Simulation summary

formula  space group  case  functional  remark  result
In4PAs3  R-3m  (10-10) surface, 5.7 Å film  SG4  -  work function Φ 4.41 eV
BaNiGe  No. 62  (100) surface plane, 5.9 Å film  DFT-LDA  -  work function Φ 2.06 eV
AgPbSeF  No. 129  neutral native Ag interstitial, 32-atom cell, from the pure elements  DFT (PBEsol)  -  formation energy E_f 2.25 eV
ordered CsMg0.5Zn0.5TlF4  No. 38  -  rVV10  doubtful: it includes the strain energy of another functional's geometry  mixing enthalpy with respect to I4mm CsMgTlF4 and I4mm CsZnTlF4 0.600 meV/atom
ordered Mg0.5Cd0.5S0.5Se0.5  No. 156  (11-20) surface plane, 10.4 Å film  HSE12  -  VBM depth below vacuum 6.99 eV
HfAs  R3m  neutral Hf vacancy (site 1 of 2), 28-atom cell, Hf-rich  TM  doubtful: it includes the strain energy of another functional's geometry  formation energy E_f 2.77 eV
VSnS3Te  P3m1  neutral S-on-Te antisite, 24-atom cell, from the pure elements  HSE06+D3(BJ)  doubtful: it includes the strain energy of another functional's geometry  formation energy E_f -0.32 eV
ScCuB  No. 63  (100) surface plane, 5.1 Å film  r2SCAN meta-GGA  -  E_surf 2.34 J m⁻²
MgAg3Zn3  P63/m  -  HSE06 hybrid DFT  doubtful: it includes the strain energy of another functional's geometry  heat of formation -0.10 eV/atom
CaPt3B  No. 162  neutral interstitial Ar, 30-atom cell  HISS  -  near-Fermi-level density of states (DOS, window half-width ≈ 0.4 eV) 0.209 states/eV per atom
tetragonal BiOBr  P4/nmm  sheet, 2 layers  r2SCAN+rVV10  -  electron affinity 4.77 eV
PdSe2  Pa-3  Mn substituting for Pd, 1 in 8  WC  doubtful: it includes the strain energy of another functional's geometry  substitutional energy -0.45 eV
ordered Sn0.5Ge0.5SSe  No. 11  2D sheet, 4 layers  HISS  -  VBM depth below vacuum 6.64 eV
Mg5In2Ga  I4/mmm  (100) surface, 6.7 Å film  optB88-vdW  -  work function Φ 3.53 eV
ZrNbMoN3  P-3m1  Sn substituting for Mo, 1 in 8  r2SCAN meta-GGA  -  a-axis length 3.017 Å; cell parameter along the c axis 16.77 Å; mean dopant–neighbour distance over the 6 closest atoms 2.354 Å; ΔV_atom/V_atom 1.491 %
BiSbSeTe2  No. 160  2D sheet, 1 layer  rev-vdW-DF2  -  heat of formation -0.14 eV/atom
K2CuCoH6  -  slab model of the (11-20) surface, about 11 Å thick (on the ordered crystal's own axes), with Cl for the outermost H  HSE06 hybrid DFT  -  VBM depth below vacuum 6.23 eV
LiSb3O8  No. 14  Cl incorporated on the O sublattice (site 3 of 4), 3.12% Cl  r2SCAN meta-GGA  -  a-axis length 5.668 Å; b-axis length 4.788 Å; cell parameter along the c axis 10.44 Å; mean dopant–neighbour distance over the 3 closest atoms 2.340 Å; ΔV_atom/V_atom 3.597 %
Mg3RhAl3Si2  No. 189  (10-10) surface plane, 11.6 Å film  HSE06 hybrid DFT  doubtful: it includes the strain energy of another functional's geometry  E_surf 1.00 J m⁻²
NiCo2Te4  No. 141  neutral Ni vacancy, 28-atom cell  rMS-RPBEl  -  near-Fermi-level density of states (DOS, window half-width ≈ 0.4 eV) 0.424 states/eV per atom
LaPdAuAg  No. 160  (11-20) surface plane, 11.5 Å film  r2SCAN meta-GGA  -  average nearest-neighbor distance 2.806 Å; film thickness measured between the outermost atomic centers 9.384 Å; minimum atomic pair distance r_min 2.668 Å
Sc4C2Bi  No. 166  Ge incorporated on the Bi sublattice, 1 in 4  DFT (PBEsol)  -  substitutional energy -0.04 eV
LiAgGa2S4  No. 82  -  HSE06 hybrid DFT  -  VRH shear modulus G 23.91 GPa; Young's modulus (Voigt–Reuss–Hill average) 62.63 GPa; elastic tensor component C11 76.72 GPa; elastic tensor component C12 40.88 GPa; elastic tensor component C13 46.65 GPa; elastic tensor component C33 72.36 GPa
MgNb2Ir2  No. 127  (100) surface plane, 15.3 Å film  r2SCAN meta-GGA  -  work function Φ 4.17 eV
Pt2AuZn7  No. 156  (11-20) surface plane, 6.4 Å film  r2SCAN meta-GGA  -  work function Φ 4.52 eV
TaMo6  No. 139  (100) surface plane, 6.3 Å film  HISS  doubtful: it includes the strain energy of another functional's geometry  E_surf 3.94 J m⁻²
Sb4SiSe2S6  R3m  -  MS2  -  volume per atom 26.5 Å^3/atom
HfTiNbMn3  I4/mmm  -  rVV10  -  net spin moment 0.21 μB per atom
ordered Sn0.5Ge0.5Se0.625Te0.375  No. 6  2D sheet, 2 layers  TPSS  doubtful: the cells may differ in a second way, such as a distortion that only some of them made, so their differences needn't come from the stated change  hole effective mass m_h* harmonically averaged over directions 0.245 m_e
Ba2SrIn3Sn3H3  No. 146  -  DFT (PBEsol)  -  heat of formation -0.48 eV/atom
La2Ni2Ga  C2/c  (010) surface, 11.0 Å film  r2SCAN meta-GGA  -  average nearest-neighbor distance 2.607 Å; film thickness measured between the outermost atomic centers 9.840 Å; minimum atomic pair distance r_min 2.333 Å
YTi2Pd9  P4/mmm  neutral Y-on-Pd antisite (site 3 of 4), 24-atom cell  r2SCAN meta-GGA  -  near-Fermi-level density of states (DOS, window half-width ≈ 0.4 eV) 0.449 states/eV per atom